compound, case, functional, remark, activation energy (E_a) relative to the adsorbed reactant state [eV]
formation of Si* and Me-amd* from SiN(C(CH3)(NCH3))(CH3)* on the (0001) facet of Co, "Me-amd: N,N'-dimethylacetamidinate", optB88-vdW//rev-vdW-DF2, the same calculation in rev-vdW-DF2 missed its lab check, 0.23
decomposition of MoI4* to MoI3* + I* over silicon-terminated tetragonal MoSi2(112) with preadsorbed molybdenum (19.4 atoms/nm²), periodic surface cell of 1.24 square nanometres, optB88-vdW//rev-vdW-DF2, "the same calculation in rev-vdW-DF2 missed its lab check on clean surfaces' barriers; the surface itself rearranges; the layer rearranges into a lower form than its reference; an adsorbed state may be short-lived; it may split as it lands; the barrier may be too high, as the path starts above the reactants' lowest state; only an estimate, as no saddle converged; further bonds break past the saddle", 0.55